Computed values

| Formula | Symmetry | Theory | Remark | Computed lowest direct bandgap [eV] | Computed electronic band gap Eg with SOC included [eV] |
|---|---|---|---|---|---|
| Cs₂Pr₆MgBr₂₀ | Fm3̄m | HSE06 | 4f levels left out | 1.57 | 1.35 |